According to optB88-vdW on rev-vdW-DF2 geometries, an ordered monolayer of the carboxylic acid C7H6O2 (R-COOH → RCOO* + H*, R = phenyl, H* on a surface anion) on bare (10-10)-oriented GaN surface (3.04 molecules/nm², 1 per cell) (remark: not checked against measurements) has an energy change per molecule on reaction of the gas with the uncoated surface (negative if energy is released) of -3.96 eV. According to HSE06 on r2SCAN geometries, a Ga atom (bonded to 4 O; 3.97 Å from the defect) at interstitial H (charge -1; as a hydroxyl; nearest metals Ga at 2.5 Å, Zn at 2.6 Å, Zn at 2.7 Å, Ga at 2.7 Å and Ga at 3.6 Å) in amorphous Ga-Zn oxide (Ga:Zn = 1:1) (remark: such values missed their lab check; a learned potential made the glass; metals trap two of the electrons; includes a lasting rearrangement of the glass) has a nuclear quadrupole coupling constant C_Q of ⁷¹Ga of -8.8 MHz. At the DFT-PBEsol level, the polar Pca2₁ phase of Hf0.5Zr0.5O2 with 3.12 cat.% Sr and 3.12 cat.% W (zero external stress, single Hf15Zr15SrWO64 SQS cell, concerted ferroelectric switching via tetragonal geometry) (remark: not checked against measurements) shows an end-point energy difference of the switching path (final minus initial) at fixed dopant arrangement of -4.6 meV per formula unit and a spontaneous polarization Ps (half the switched charge along c) of 53.1 μC/cm2. At the ωB97X-D3(BJ) level, MoBr4 + HCOOH → Mo(HCOO)Br3 + HBr (gas-phase protonolysis) shows a new Mo–O bond length in the first product of 1.99 Å, a MBO of the newly formed Mo–O bond in product 1 of 1.10, a Hirshfeld charge of Mo in the first product of 0.58 e, an interatomic distance R(H-Br) of the newly created bond in the second product of 1.42 Å and a Mayer bond index for the H-Br bond formed in the second product of 0.99. At the PBEsol on HSE06 geometries level, Ge on Zr's site next to Si on Zr's site in monoclinic ZrO2 (P21/c) (charge +1, spin 1/2, about C1 symmetry, nucleus: Zr with 7 O at 2.04 to 2.29 Å, 2.19 Å from the atom with the most spin) (remark: the isotropic part lacks core polarization) shows an axial hyperfine parameter b of ⁹¹Zr (defined by A∥ = a + 2b) of -1.02 MHz. According to HISS, oxygen interstitial close to the amorphous HfO2/amorphous In2O3 interface (2.9 Å into the amorphous In2O3 from interface 2, bonded to 1 Hf + 2 In at charge +1, bonded to 4 In at charge -2, Fermi level at the VBM of amorphous In2O3, against O2 molecules) (remark: one site in one model; its depth differs with its charge; not checked against measurements) has a formation energy of the defect with charge q = -1 of 3.80 eV. At the r2SCAN+rVV10 level, a metal-ferroelectric-metal stack of (001)-oriented P4mm PbZr0.5Ti0.5O3 and Pd(001) electrodes at zero bias (16 cation planes thick, ending in (Zr,Ti)O2 below and PbO above, ordered alloy, fcc Pd strained to fit the film, single domain, polarized away from the top interface) (remark: not checked against measurements; an interface reacted) shows a mid-film out-of-plane polarization as a fraction of the bulk value of 89 %. According to HSE06 on r2SCAN geometries (VASP), N on Si's site at the extrinsic stacking fault on (111) in Si (Fd-3m) (charge 0, with its carrier, as in a heavily doped crystal) (remark: not checked against measurements; the cell has little or no gap) has a segregation energy at the site closest to the fault plane (negative = bound) of -0.057 eV and a segregation energy at the lowest-energy site near the fault (negative = bound) of -0.067 eV. At the DD-r2SCAN level, the Ga-N pair (Ga_Mg–N_O) in MgO (most stable configuration of each charge state) (remark: not checked against measurements) shows a defect relaxation volume in charge state +1 at EF = E_VBM of 2.1 Å3 and an Ω_rel for q = +1 with EF at the conduction-band minimum of 12.4 Å3. At the optB86b-vdW on r2SCAN geometries level, Mo migration by the vacancy mechanism in OsAl (Pm-3m) (starting from Mo on Os's site and a vacancy of Os, whose lowest pair has Mo moved to Al's site) (remark: the same calculation in r2SCAN missed its lab check; an upper bound) shows an Ea for diffusion at constant cv of 2.59 eV. At the RPBE on rescaled PBEsol geometries level, a substrate-free layer, 2.38 nm thick, parallel to the (0001) plane of hexagonal Co (No. 194) (12-layer slab) shows a max. site magnetic moment of 1.76 μB, a minimum local magnetic moment (negative if antiparallel to the largest) of 1.66 μB and a signed sum of atomic magnetic moments in the 12-atom cell of 20.20 μB. According to RPBE, Ca grain-boundary diffusion in fcc Rh along the Σ5 (310)[001] symmetric tilt boundary (remark: the same calculation in r2SCAN missed its lab check) has a migration barrier of the Ca_Rh–V_Rh complex in the [001] direction of 2.30 eV, a migration barrier of the Ca_Rh–V_Rh complex in the [1-30] direction of 2.52 eV, an activation energy for migration of the Ca interstitial or interstitialcy along [001] of 1.87 eV and an activation energy for migration of the Ca interstitial or interstitialcy along [1-30] of 2.16 eV. According to DFT-r2SCAN, He migration by the interstitial mechanism in TaN (P-62m) (at the highest saddle for diffusion in three dimensions, He next to 2 Ta and 2 N) has a He Bader charge of -0.12 e and a volume of the He atom's Bader basin of 3.2 Å3. At the HSE06-D3(BJ)//r2SCAN+rVV10 level, a neutral Sn atom on C's site in clean 2×1-reconstructed diamond(001) (1.01 nm² surface cell) (remark: r2SCAN+rVV10 missed its lab check; includes a rearrangement of the surface; its electronic state is in doubt) shows an energy of the atom in the third layer under a dimer row relative to the ninth layer of -2.53 eV, a ΔE(9→4) between dimer rows, negative when favorable of -3.06 eV and a ΔE(9→6), negative when favorable of -0.20 eV. At the ωB97M-V/C-PCM//B3LYP-D4 level, cleavage of the Si-O bond in Si(C6H5)(OH)2-OSiH3 by aqueous HF2⁻, a cluster model for low-k dielectrics and silane monolayers (microsolvated by 3 extra waters, 1 mol/L etchant, associative route) (remark: this method missed its lab check; the change with temperature is unreliable) shows a log10 of the Eyring rate constant per bond (s⁻¹) at 80 °C and 1 M etchant of 3.6. According to RPBE at r2SCAN's lattice, the Zr-H pair (Zr_Y–H_i) in cubic Y2O3 (No. 206) (charge 0, C1 symmetry, local vibrational mode: the 3rd highest of 3) has a harmonic frequency of 928 1/cm. At the r2SCAN on HSE06 geometries level, Co at a substitutional site in Ge (at the measured lattice, charge -1, spin 1, about C3v symmetry, nucleus: Ge with 4 Ge at 2.45 to 2.46 Å, 6.14 Å from the atom with the most spin, mean of 3 alike) (remark: sensitive to the k-mesh) shows a net spin within the atom's Voronoi cell of 0.003 electrons. According to HSE06 ΔSCF on r2SCAN geometries, the metal atom (of those within 4 Å) whose 1s level changes most at interstitial H (charge +1) in non-crystalline InGaZnO4 formed by cooling at 270 kelvin per picosecond (remark: not checked against measurements; a learned potential made the glass; without the cell's charged background, about 0.2 eV higher per unit of positive charge; some sites include a lasting rearrangement of the glass) has a Ga 2p core-level shift (CLS) averaged over 14 Ga sites and referenced to the mean Ga binding energy in the defect-free film of 0.35 eV, a minimum Ga 2p core-level binding-energy shift over 14 Ga sites (relative to the Ga mean in the defect-free film) of -0.12 eV, a ΔBE(Ga 2p) relative to the Ga mean in the defect-free film (max of 14 Ga sites) of 0.65 eV, a ΔEB(Ga 2p) relative to the Ga average in the defect-free film (mean of the 10 sites coordinated to 4 O) of 0.38 eV, a ΔEB(Ga 2p) relative to the Ga average in the defect-free film (mean of the 4 sites coordinated to 5 O) of 0.29 eV and a Zn 2p core-level shift (CLS) averaged over 13 Zn sites and referenced to the mean Zn binding energy in the defect-free film of 0.45 eV. At the PBEsol on r2SCAN geometries level, a lattice P atom given an initial recoil energy in cubic InP (No. 216) (PKA coordinated by 4 In, 144-atom supercell, 0 K, recoil direction [0.17 -1 0.01], 48° from the direction to a bonded neighbor, impact parameter 1.7 Å with the In atom 4.6 Å ahead, single trajectory, PKA energy 15.7 eV) (remark: not checked against measurements) shows an excess energy of the relaxed damaged cell over the undamaged cell of 4.40 eV. According to LAK on r2SCAN geometries, β-Ga2O3:Lu (C2/m, [Lu] = 6.3×10²⁰ cm⁻³, on 1.67% of Ga sites) (dopants: neutral and periodic, site neighbors: 6 O, lattice: undoped r2SCAN, SOC: off) (remark: not checked against measurements) has a conduction band velocity renormalization v/v_undoped at the nominal Fermi level for one electron per dopant (corrected for Brillouin-zone folding) of 0.99, an unfolded CB spectral weight at EF assuming 1 e⁻ per dopant of 98 %, a lutetium admixture in the conduction band at the level reached if each dopant gave one electron of 0.4 % and a CB weight on replaced host atom (undoped, at EF for n = N_dopant) of 0.9 %. According to DFT-r2SCAN, silver atom replacing aluminum at the Σ3 [1-10](111) symmetric tilt grain boundary in IrAl of CsCl type (substitutional at the most compressed Al site, one solute per 0.62 nm²) (remark: not checked against measurements) has an energy of the segregated solute minus that of the solute on a substitutional site in bulk IrAl of 0.33 eV. At the optB88-vdW//rev-vdW-DF2 level, CH3CH2OH* → CH3CHOH* + H* on acac-precovered Ru(0001) (2.5 acac/nm²) (1.59 nm² cell, acac: acetylacetonate) (remark: the same calculation in rev-vdW-DF2 missed its lab check on clean surfaces' barriers; the clean surface's cell may differ in width) shows a change in transition-state energy from the clean surface, with both energies relative to the gas of 0.03 eV. According to DFT-HSE06, W on Hf's site in HfZrO4 (Pc) (polar orthorhombic phase, Hf and Zr in alternate (001) planes, charge -2, spin 1, about C1 symmetry, nucleus: O with 2 Zr at 2.12 to 2.24 Å, 1 W at 2.18 Å and 1 Hf at 2.24 Å, 2.18 Å from the atom with the most spin) (remark: this charge is never the stable one) has a ¹⁷O A-tensor eigenvalue of smallest magnitude of 0.47 MHz, an intermediate-magnitude principal value of the ¹⁷O hyperfine tensor of -4.93 MHz, a ¹⁷O principal hyperfine coupling constant (largest in magnitude) of -7.90 MHz and an A_iso^core(¹⁷O) of 1.91 MHz. At the LAK on r2SCAN geometries level, a Zn atom (bonded to 4 O at 2.01 to 2.08 Å) in amorphous In-Zn oxide (In:Zn = 2:1) (defect-free, quenched sample 5) (remark: such values missed their lab check; a learned potential made the glass) shows a zinc-67 quadrupolar coupling C_Q of 19.8 MHz.